Within DFT-r2SCAN, an extra Sb atom in amorphous Ti38B25N37 (relaxed from the largest voids, mean over sites) (remark: this method missed its lab check; a learned potential made the glass; some hops don't start from their lowest state; single hops understate the barrier to diffusion) is found to have a single-hop diffusion barrier, easiest hop of 1.65 eV and an insertion energy at the transition state of the easiest hop, with respect to bulk Sb of 3.99 eV.
Within optB88-vdW on rev-vdW-DF2 geometries, an ordered monolayer of the alcohol C10H5F17O (R-OH → RO* + ½ H2, R = 1H,1H,2H,2H-perfluorodecyl) on bare Co(0001) surface (2.72 molecules per nm², 1 per cell) (remark: this kind of calculation missed its lab check; such changes were mostly too negative; noisy by about 0.05 eV) is found to have a WF shift vs. uncoated substrate of -0.73 eV.
Within DFT-PBEsol, a defect pair of a Cu-on-Zn substitution and a vacancy on the Zn sublattice (CuZn–VZn) in zinc-blende ZnS in F-43m, #216 (in the lowest form on its migration path) (remark: the pair may not be bound; not checked against measurements) is found to have a relaxation volume ΔV_rel of the -3 charge state, Fermi energy at the valence band edge of -13.8 Å3 and a relaxation volume in charge state -3 with the Fermi level at the conduction band minimum of -40.0 Å3.
Ga-Lu co-doped wurtzite AlN with 16.7% Ga and 16.7% Lu on the cation sites (stress-free, one quasi-random Al32Ga8Lu8N48 cell, lowest unconstrained path found for polarization reversal in 48 formula units) was studied in DFT (LDA) (remark: not checked against measurements), where its polarization reversal barrier equals 77.7 meV per formula unit.
An Ir-on-Ga substitution (IrGa) in zinc-blende GaAs (net spin 2 μB at charge 0 and 3 μB at charge -1) was studied in HISS (remark: the spin is unsure; this method missed its lab check), where its trap level Et − Ev (0/-1) equals 0.88 eV and its trap depth Ec − Et (0/-1) equals 0.84 eV.
A defect pair of an Ag-on-Zn substitution and a Si-on-Zn substitution (AgZn–SiZn) in wurtzite ZnO (charge +2, spin 1/2, about C1 symmetry, nucleus: Si with 4 O at 1.63 to 1.67 Å, part of the defect, 3.59 Å from the atom with the most spin) was studied in PBEsol on HSE06 geometries (remark: the isotropic part lacks core polarization), where its ²⁹Si Fermi contact term equals 0.04 MHz and its ²⁹Si anisotropic HFCC A_aniso (A∥ = A_iso + 2A_aniso) equals -0.16 MHz.
An ordered monolayer of the thiol C7H8S (R-SH → RS* + H*, R = benzyl, H* on a surface anion) on clean α-Al2O3(0001) surface (5.11 molecules per nm², 2 per cell) was studied in BEEF-vdW on rev-vdW-DF2 geometries (remark: this kind of calculation missed its lab check; such changes were mostly too negative), where its coating-induced vacuum level shift without band bending equals 1.04 eV.
the Au(001)/BaTiO3(001)/SrRuO3(001) capacitor, listed top to bottom, with SrO-ended SrRuO3 and tetragonal P4mm BaTiO3, in short circuit (17 cation planes thick, ending in TiO2, cubic perovskite SrRuO3 and fcc Au strained to fit the film, abrupt single-domain model, polarized away from the top interface) was studied in LDA on r²SCAN+rVV10 geometries (remark: the same calculation in HSE06 missed its lab check; sensitive to the k-mesh; a band edge is near the Fermi level in r2SCAN+rVV10, so carriers may spill into the film), where its electron SBH at the interface on the tail side of the polarization vector equals 0.04 eV, its Φn (P pointing toward the interface) equals -0.02 eV, its hole Schottky barrier height with polarization pointing away from the interface equals 1.74 eV and its p-type SBH (polarization into the interface) equals 1.80 eV.
Within DFT-r2SCAN, an In atom (with a share of the trapped electrons; neighbours O at 2.13, 2.21, 2.28 and 2.43 Å; H at 2.22 Å; nearest metal In at 2.73 Å; 1.96 Å from the defect) at an O vacancy holding one H (charge -1; as H on metal; the missing O was bonded to 3 In and 1 Ga; nearest metals In at 2.0 Å, Ga at 2.1 Å, In at 2.2 Å, In at 2.2 Å and Zn at 3.3 Å) in amorphous multicomponent oxide with In, Ga and Zn cations in a mole ratio of 3:1:2 (remark: not checked against measurements; a learned potential made the glass; it may ionize in a larger cell; metals trap two of the electrons, and in HSE06 such forms are almost never as stable as charge +1; without the cell's charged background, about 0.2 eV higher per unit of positive charge; with the core hole its sign may differ) is found to have an initial-state In 1s core-level binding energy shift relative to the In average in the defect-free film of 0.19 eV and an initial-state indium 1s core-electron binding energy minus that of the same atom without the defect of -0.22 eV.
Within LAK ΔSCF on r²SCAN geometries, a Zn atom (neighbours O at 1.84, 1.85 and 1.96 Å; nearest metal Zn at 2.77 Å; 3.69 Å from the defect) at an O vacancy (charge +2; the missing O was bonded to 1 Ga and 3 Zn; nearest metals Ga at 1.8 Å, Zn at 2.0 Å, Zn at 2.3 Å, Zn at 2.5 Å and Ga at 2.9 Å) in amorphous multicomponent oxide with In, Ga and Zn cations in a mole ratio of 1:1:4 (remark: not checked against measurements; a learned potential made the glass; without the cell's charged background, about 0.2 eV higher per unit of positive charge) is found to have a ΔEB(Zn 2p) with respect to the pristine-film Zn average of 0.76 eV.
The ligand transfer O* + CH3COCl → O-CO(CH3)* + Cl*, which hands Cl to a top Mg atom (originally bonded to 5 O) on bare (100) facet of MgO (1.41 nm² cell) was studied in rev-vdW-DF2//r²SCAN+rVV10 (remark: not checked against measurements), where its energy of adsorption before the reaction step (negative if bound) equals -0.40 eV and its E(product) − E(separated reactants) equals -1.17 eV.
An O atom (bonded to 1 In, 2 Ga and 1 Zn; to 2 Ga and 1 Zn without the defect; 3.28 Å from the defect) at an O vacancy holding one H (charge -1; as H on metal; the missing O was bonded to 2 Ga and 1 Zn; nearest metals Ga at 1.5 Å, Ga at 1.7 Å, Zn at 2.3 Å, Ga at 3.2 Å and Ga at 3.3 Å) in amorphous multicomponent oxide with In, Ga and Zn cations in a mole ratio of 1:3:2 was studied in LAK on r²SCAN geometries (remark: such values missed their lab check; a learned potential made the glass; metals trap two of the electrons, and in HSE06 such forms are almost never as stable as charge +1), where its oxygen-17 quadrupolar coupling C_Q equals -3.18 MHz.
A defect pair of a C-on-N substitution and a S-on-N substitution (CN–SN) in 2H-AlN (charge +1, spin 1/2, about Cs symmetry, nucleus: S with 4 Al at 2.21 to 2.30 Å, part of the defect, 2.96 Å from the atom with the most spin) was studied in DD-PBE0 on HSE06 geometries (remark: the isotropic part lacks core polarization), where its isotropic ³³S hyperfine constant equals 30.7 MHz and its dipolar part T of the ³³S hyperfine tensor (A∥ = A_iso + 2T) equals 7.88 MHz.
A Li interstitial (Li_i) in Mo3Si in Pm-3n, #223 was studied in optB86b-vdW on r²SCAN geometries (remark: not checked against measurements), where its heat of solution of Li from bulk lithium equals 5.02 eV.
Within LAK on r²SCAN geometries, an O atom (bonded to 3 In and 1 Zn; 2.62 Å from the defect) at interstitial H (charge +1; as a hydroxyl; nearest metals Ga at 2.2 Å, Ga at 2.4 Å, Zn at 2.5 Å, In at 3.0 Å and In at 3.0 Å) in amorphous multicomponent oxide with In, Ga and Zn cations in a mole ratio of 3:2:1 (remark: such values missed their lab check; a learned potential made the glass) is found to have an oxygen-17 quadrupolar coupling C_Q of 2.26 MHz.
Within DFT-r2SCAN, Mg on Hf's site next to Ta on Hf's site in monoclinic HfO2 in P21/c (charge -1) is found to have a Q_Hf (Bader, single atom at r = 3.2 Å from the defect centre) of 2.64 e, a Q_O (Bader, single atom at r = 3.3 Å from the defect centre) of -1.34 e, a Q_O (Bader, single atom at r = 3.4 Å from the defect centre) of -1.38 e, a Q_O (Bader, single atom at r = 3.8 Å from the defect centre) of -1.34 e, a Q_O (Bader, single atom at r = 4.0 Å from the defect centre) of -1.35 e and an avg. Bader charge (2 Hf sites, 4.4 Å from defect center) of 2.65 e.
single-layer α-In2Se3-structured Al2Se2Te with atomic planes Se/Al/Te/Al/Se from the bottom up (uniform polarization reversal at fixed lattice, starting with the fourfold metal below and sixfold above, s is the path length over all atoms) was studied in r²SCAN+rVV10 (remark: not checked against measurements), where its zX,mid − (zM1 + zM2)/2 at s = 0.3 Å equals 0.37 Å, its zX,mid − (zM1 + zM2)/2 at s = 0.61 Å equals 0.35 Å, its zX,mid − (zM1 + zM2)/2 at s = 0.93 Å equals 0.31 Å, its zX,mid − (zM1 + zM2)/2 at s = 1.25 Å equals 0.26 Å, its zX,mid − (zM1 + zM2)/2 at s = 1.51 Å equals 0.21 Å and its zX,mid − (zM1 + zM2)/2 at s = 1.91 Å equals 0.12 Å.
A defect pair of a substitutional Bi atom and a substitutional Bi atom (BiSi–BiSi) in diamond cubic Si (charge 0, atom: Bi with 3 Si at 2.64 to 2.65 Å and 1 Bi at 3.19 Å, part of the defect) was studied in r²SCAN ΔSCF (remark: such values missed their lab check, which had only other elements; one k-point can split like atoms by about 0.3 eV; the frozen core may make Bi's shifts too large), where its Bi 4f binding energy minus that of bismuth substituting for silicon in charge state +1 equals -0.95 eV, its initial-state term of ΔEB(Bi 4f) (reference: Bi on the Si site, defect charge +1) equals -0.89 eV and its final-state relaxation contribution to the Bi 4f BE shift (reference: Bi on the Si sublattice at charge +1) equals -0.06 eV.
W on Ru's site in Ru in P63/mmc (96-site supercell) was studied in DFT-r2SCAN, where its QTAIM atomic charge q(W) equals 0.88 e, its d_min(W-Ru) equals 2.66 Å, its displacement of W from the ideal lattice site equals 0.00 Å, its number of nearest neighbors of the W atom equals 12, its relaxation volume equals 2.4 Å3 and its minimum eigenvalue of the force-dipole tensor equals 4.7 eV.
Within DD-RSH-CAM, a Li interstitial (Li_i) in Zn4SeS3 in P-43m, #215 (an ordered alloy) is found to have a r_min(Li–S), charge state q = +1 of 2.33 Å.
Within RPBE, Si3N4 in P31c, #159 (α-Si3N4-type structure, in shear on (0001) along [-12-10], other stresses relaxed) (remark: the indices depend on the axes' setting, which may be turned 180° about c from the usual one) is found to have a true shear stress τ at γ = 21% of 24.3 GPa, a true shear stress τ at γ = 24.5% of 27.7 GPa, a true shear stress τ at γ = 28% of 30.9 GPa, a true shear stress τ at γ = 29.8% of 32.0 GPa and a true shear stress τ at γ = 31.5% of 32.7 GPa.
Within r²SCAN+rVV10, AlMe2(OiPr) adsorbed on bare GaN(10-10) (coverage 1.01 per nm², reacted: split into AlC4H10O (on Ga and N) and CH3 (on Ga), 1 Al-C bond opened) (remark: not checked against measurements; counts from the monomer, though the vapour can be largely dimers; other products may be lower) is found to have a reactive adsorption energy E_ads vs. gas-phase adsorbate (more negative = stronger binding) of -4.11 eV.
The band of the bend of CH bonded to two C and Ir (the 5th highest in wavenumber of 5 such; 3 modes per cell) at the reacting site after the step RuCp2 → Ru(C5H5)* + C5H5* on clean Ir(111) surface (1.0 nm² cell) was studied in rev-vdW-DF2 (remark: not checked against measurements; the product may have lower forms), where its IR intensity per cell with the field normal to the surface equals 3.3 km/mol.
Within LAK on r²SCAN geometries, an O atom (bonded to 3 Ga at 1.86 to 1.92 Å) (the higher in coupling of 2 such) in amorphous Ga2O3 (defect-free, quenched sample 7) (remark: such values missed their lab check; a learned potential made the glass) is found to have an oxygen-17 quadrupolar coupling C_Q of 6.98 MHz.